We ran PET-MAD-S 1.6 (machine-learned potential) on F₈Na₆Sr (No. 148) and found that its bulk modulus K is 48 GPa. When CdHg₃S₃Te (No. 31) is calculated with PET-OMat-S (machine-learned potential), the bulk modulus K is 45 GPa. We ran PBEsol on Ag₂CuS₄Sb (No. 121) and found that its bulk modulus K is 68 GPa. When F₃IPdRb₂ (No. 38) is calculated with PBEsol, the bulk modulus K is 21 GPa. We ran PET-OMAD-S+D3(BJ) (machine-learned potential) on AlAs₆GaIn₄ (No. 156) and found that its bulk modulus K is 63 GPa. We ran PET-OMat-S (machine-learned potential) on N₄TaTiZr₂ (No. 25) and found that its bulk modulus K is 267 GPa. We ran PBEsol on Ga₅IrZr (No. 123) and found that its bulk modulus K is 124 GPa. When H₅InK₂ (No. 123) is calculated with HISS, the bulk modulus K is 17 GPa.